[HSE06 on r2SCAN geometries] amorphous InGaZnO4 of low density (5.24 g/cm³), Ga atom (bonded to 4 O; 3.40 Å from the defect) at interstitial H (charge +1; as a hydroxyl; nearest metals In at 2.4 Å, In at 2.6 Å, Ga at 2.9 Å, Ga at 3.0 Å and Zn at 3.2 Å) (remark: such values missed their lab check; a learned potential made the glass): NQCC C_Q for Ga-71 = 24.9 MHz